Calculations on substitutional W on the Se site in freestanding 2H-MoSe2 monolayer with r²SCAN+rVV10 with spin–orbit coupling (remark: such values missed their lab check) yield a trap level E_t − E_v (+/2+) of -0.52 eV, a trap depth E_c − E_t (+/2+) of 1.99 eV, a (+2/+1) charge transition level relative to the vacuum level of -6.00 eV, a trap level E_t − E_v (0/+) of 0.39 eV, a trap depth E_c − E_t (0/+) of 1.07 eV and a (+1/0) charge transition level relative to the vacuum level of -5.09 eV.
With r2SCAN, we obtain for Ge interstitial migration in diniobium nitride (P-31m, No. 162) a Q_B(Ge, TS) from Bader charge analysis of -0.85 e, a Ge magnetic moment at the saddle point of 0 Bohr magnetons, a saddle-point relaxation volume of 16.5 Å3, a minimum Ge-Nb distance at the transition state of 2.27 Å and a minimum Ge-N distance at the transition state of 2.78 Å.
With DD-r²SCAN, we obtain for W on C's site in C (Fd-3m) (net spin 1 μB at charge +1 and 2 μB at charge 0) (remark: such values missed their lab check) a Franck–Condon energy E_FC in final charge state +1, from the ground-state geometry of initial charge state 0 of 0.07 eV, a Huang-Rhys parameter for charge state +1, from the relaxed geometry of charge state 0 of 0.93, an effective vibrational quantum ħΩ at charge +1 along the generalized coordinate Q between charge states +1 and 0 of 71 meV, a Franck–Condon energy E_FC in final charge state 0, from the ground-state geometry of initial charge state +1 of 0.08 eV, a Huang-Rhys parameter for charge state 0, from the relaxed geometry of charge state +1 of 1.0 and an effective vibrational quantum ħΩ at charge 0 along the generalized coordinate Q between charge states +1 and 0 of 80 meV.
Calculations on a Zn atom (bonded to 4 O; 2.51 Å from the defect) at interstitial H (charge +1; as a hydroxyl; nearest metals Zn at 2.4 Å, Zn at 2.5 Å, Zn at 2.5 Å, In at 2.6 Å and Zn at 2.6 Å) in amorphous indium zinc oxide with an atomic In:Zn ratio of 1:2 with r2SCAN (remark: such values missed their lab check; a learned potential made the glass) yield a ⁶⁷Zn quadrupolar coupling constant C_Q of -20.2 MHz and a quadrupolar asymmetry parameter η_Q of 0.32.
Calculations on the band of the symmetric N-C stretch of CH3 bonded to N (one mode per cell) at the reacting site after the step SiMe3(NMe2) → SiMe3* + NMe2* on O/W(110) (2×1), 0.5 ML in threefold hollow sites (1.1 nm² cell) with PBEsol (remark: the product may have lower forms) yield a mean length of the bonds involved in the stretch of 1.465 Å.
Calculations on the reaction O-AlMe2* + H2O → O-AlMe(OH)* + CH4 (co-reactant's ligand exchange; following O-H* + AlMe3 → O-AlMe2* + CH4; the grafted Al is bonded to one O and one OH of the surface) on hydroxylated monoclinic HfO2(-111), with 2.3 terminal OH and 2.3 bridging OH per nm² (1.31 nm² cell) with transition-state theory on r²SCAN+rVV10 (remark: this method missed its lab check on barriers; a higher saddle may lie on the way; the barrier may be largely the molecule's release from another site) yield a log10 of the rate constant (s⁻¹) for reaction from the adsorbed state at 100 °C of 1.0, a log10 of the rate constant (s⁻¹) for reaction from the adsorbed state at 200 °C of 3.6, a log10 of the rate constant (s⁻¹) for reaction from the adsorbed state at 300 °C of 5.3 and a log10 of the rate constant (s⁻¹) for reaction from the adsorbed state at 400 °C of 6.5.
Calculations on the band of the wag of GeH2 bonded to Ge (mixed with the rock of GeH2 bonded to Ge; the lower in wavenumber of 2 such; one mode per cell) at the reacting site after the step Ge2H6(g) → Ge2H5* + H* (at the two atoms of one dimer (bare Si and bare Ge)) on bare Si(001)-2×1 (2.4 nm² cell) with r²SCAN+rVV10 (remark: not checked against measurements; the product may have lower forms) yield an IR band intensity per simulation cell (electric field along the surface normal) of 16 km/mol.
Calculations on the band of the twist of CH2 bonded to C and N (mixed with the rock of CH3 bonded to C; the lower in wavenumber of 2 such; one mode per cell) at the reacting site before the step (O)2Hf(NEtMe)2* + H2O → (O)2Hf(NEtMe)(OH)* + HNEtMe (earlier: Hf(NEtMe)4 binds at O-H and loses NEtMe as HNEtMe, then the grafted group loses NEtMe as HNEtMe to another O-H) on a-SiO2 with 4.1 surface OH sites per nm² (1.5 nm² cell) with r²SCAN+rVV10 (remark: such values missed their lab check in r2SCAN+rVV10; one small patch, and a learned potential made the glass) yield a harmonic vibrational frequency of 1286 cm^-1.
Calculations on a Pt atom (in C8H13Pt; bonded to 7 C, and to 3 Cu of the surface) of the adsorbed product of the step Pt(MeCp)Me3 → Pt(MeCp)Me2* + Me* on adsorbate-free Cu(111) (coverage 1.14 per nm²) with RPBE ΔSCF on r²SCAN+rVV10 geometries (remark: not checked against measurements; the product may have lower forms; less sure for a transition metal in a compound) yield a core-level Pt 4f7/2 binding-energy shift (relative to Pt bonded to 8 C in gaseous Pt(MeCp)Me3, after adding the adsorbate-free surface's work function) of -1.62 eV.
With r2SCAN, we obtain for a Ga atom (bonded to 5 O; 3.93 Å from the defect) at an O vacancy (charge +2; the missing O was bonded to 3 Ga; nearest metals Ga at 1.8 Å, Ga at 2.4 Å, Ga at 2.6 Å, Ga at 2.9 Å and Ga at 3.3 Å) in amorphous Ga-Zn oxide (Ga:Zn = 5:1) (remark: not checked against measurements; a learned potential made the glass; includes a lasting rearrangement of the glass; without the cell's charged background, about 0.2 eV higher per unit of positive charge; with the core hole its sign may differ) an initial-state chemical shift of the Ga 1s binding energy from its mean in the defect-free film of -0.14 eV and a change in the atom's initial-state Ga 1s binding energy on introducing the defect of 0.14 eV.
With r²SCAN ΔSCF on r²SCAN+rVV10 geometries, we obtain for a C atom (in C3H8AlO2; bonded to H, O and 2 C) of the adsorbed product of the step O-AlMe(OiPr)* + H2O → O-Al(OH)(OiPr)* + CH4 (earlier: AlMe2(OiPr) monomer binds at O-H and loses Me as CH4) on hydroxylated hexagonal La2O3(0001), with 10.0 OH per nm² (coverage 0.83 per nm²) (remark: its lab check passed, but had no case like this; one of several forms of this termination; the surface is metastable, as it has a lower form; the product may have lower forms; a little less sure, as it converged slowly) a C 1s core ionization energy (relative to the vacuum level of the surface with no adsorbate, calibrated using one experimental peak) of 290.47 eV.
Calculations on V_Si near the interface of SiO2 on strain-relaxed Si0.5Ge0.5(001) (1.8 Å into the Si0.5Ge0.5 from interface 2, at a site bonded to 1 Ge + 1 O + 2 Si) with TASK (remark: one site in one model; one charge is only metastable; the defect moves or rebonds away from this site; includes a wider rearrangement of the stack; the same calculation in HSE06 missed its lab check) yield an energy of the +2/+1 transition level relative to the valence-band edge of Si0.5Ge0.5 of -0.58 eV.
Calculations on one excess P atom in zirconium disilicide (Cmcm, No. 63) (having taken the site of one Si, which it pushed off) with PBEsol + defect scattering theory (remark: not checked against measurements; a host atom left its site as it relaxed) yield an average residual resistivity per at.% over crystal directions, dilute limit of 55.8 μΩ cm per at.%.
With PBEsol on HSE06 geometries, we obtain for the point defect Rh_Al in α-alumina (charge -2, spin 1, about C3 symmetry, nucleus: O with 4 Al at 1.84 to 2.00 Å, 4.83 Å from the atom with the most spin, mean of 3 alike) a ¹⁷O Fermi contact term of -1.93 MHz, a ¹⁷O dipolar hyperfine coupling T (A∥ = a_iso + 2T) of -0.37 MHz, an electric quadrupole interaction constant eQV_zz/h of O-17 of 2.84 MHz and a spin-up minus spin-down electron count in the atom's Voronoi cell of 0.004 electrons.
With PBEsol, we obtain for adsorbed atomic O on the (111) surface of Co (Fm-3m) (unreconstructed, with the B step (close-packed, with a triangular microfacet), on the vicinal (332) surface with terraces 11.3 Å wide, one O per 7.3 Å of step, with O at the step, in an fcc hollow, bonded to 2 Co of the step's edge and 1 Co of the terrace) (remark: not checked against measurements) an energy relative to the most stable terrace site of -0.23 eV.
Calculations on a Zn atom (bonded to 5 O; 3.51 Å from the defect) at an O vacancy with one H 2.8 Å away (charge -1; as H on metal; the missing O was bonded to 1 In, 1 Ga and 2 Zn; the metals nearest to the vacant site are Ga at 1.5 Å, In at 1.8 Å, Zn at 2.7 Å, Zn at 2.9 Å and Zn at 3.0 Å) in amorphous mixed oxide of indium, gallium and zinc in the atomic proportions 3:1:2 with r2SCAN (remark: not checked against measurements; a learned potential made the glass; it may ionize in a larger cell; metals trap two of the electrons, and in HSE06 such forms are almost never as stable as charge +1; without the cell's charged background, about 0.2 eV higher per unit of positive charge; with the core hole its sign may differ) yield an initial-state chemical shift of the Zn 1s binding energy from its mean in the defect-free film of -0.56 eV and a change in the atom's initial-state Zn 1s binding energy on introducing the defect of -0.17 eV.
With r²SCAN+rVV10//rev-vdW-DF2, we obtain for atomic Cl adsorbed on Si-terminated CoSi2(111) precovered with 4.0 (Cp) per nm² (1.49 nm² cell) (remark: the same calculation in rev-vdW-DF2 missed its lab check on clean surfaces; the surface itself rearranges; the layer rearranges into a lower form than its reference; the clean surface's cell may differ in width) a weakening of adsorption relative to the clean surface (positive if weaker) of -0.10 eV.
With rev-vdW-DF2, we obtain for CHNH2 at Al-terminated ZrAl3(110) (D0₂₃ phase) (remark: this method missed its lab check) an E_form (ref. CH4(g), NH3(g), H2(g)) of 1.22 eV.
With r²SCAN on r²SCAN+rVV10 geometries, we obtain for a surface O atom (bonded to 2 Zr, and to Hf of the adsorbate; 0.7 Å below the adsorbate-free surface's top heavy atom) beside the adsorbed product of the step O-Hf(NEtMe)3* + H2O → O-Hf(NEtMe)2(OH)* + HNEtMe (earlier: Hf(NEtMe)4 binds at O-H and loses NEtMe as HNEtMe) on OH-terminated m-ZrO2(001) (7.5 bridging OH nm⁻²) (coverage 0.93 per nm²) (remark: the product may have lower forms) a Bader effective charge of oxygen in the ground state of -1.32 e and a q_Bader(O) with the core hole (hole charge included) of -0.81 e.
With r²SCAN+rVV10, we obtain for a single Al adatom at a close-packed step of Ag(100) a nearest-neighbour distance to Ag at the foot of the step of 2.59 Å, a Bader atomic charge at the step foot of 0.95 e and a magnitude of the Hirshfeld spin moment at the step's foot of 0.00 Bohr magnetons.
Calculations on gaseous Co(EtCp) (name: (ethylcyclopentadienyl)cobalt) with binary-encounter-Bethe (BEB) theory on Hartree-Fock orbitals with an ωB97M-V threshold (remark: not checked against measurements) yield a total EI cross section (50 eV) of 18.8 Å², a total EI cross section (70 eV) of 20.1 Å², a total EI cross section (100 eV) of 19.8 Å², a total EI cross section (200 eV) of 16.4 Å², a total EI cross section (500 eV) of 10.0 Å² and a total EI cross section (1000 eV) of 6.23 Å².
With r2SCAN, we obtain for an O atom (bonded to 1 In and 3 Zn; 2.81 Å from the defect) at an O vacancy holding two H (charge +2; as one H on metal and a hydroxyl; the missing O was bonded to 3 In and 1 Zn; nearest metals In at 2.0 Å, Zn at 2.3 Å, In at 2.4 Å, In at 2.8 Å and Zn at 2.8 Å) in amorphous mixed oxide of indium, gallium and zinc in the atomic proportions 2:1:3 (remark: such values missed their lab check; a learned potential made the glass; the sign means little, as η is near 1) a ¹⁷O quadrupolar coupling constant C_Q of 3.04 MHz and a quadrupolar asymmetry parameter η_Q of 0.92.
With rev-vdW-DF2//r²SCAN+rVV10, we obtain for the reaction HF(g) → F(surface) + 1/2 H2(g) on Rh(100) surface carrying 7.0 adsorbed fluorine atoms per nm², with no termination before adsorption (1.15 nm² cell) (remark: r2SCAN+rVV10 missed its lab check) a mean energy change of the reaction on going from zero to this coverage of -0.09 eV.
With r²SCAN+rVV10, we obtain for TiSi2(C54)(001), rearranged from the bare surface, at 0.6 adsorbed F per nm² (1.57 nm² cell) (remark: a rebuilt layer, which a real surface needn't reach) an E_vac − E_F of 4.54 eV and a work function change relative to the unmodified surface of 0.04 eV.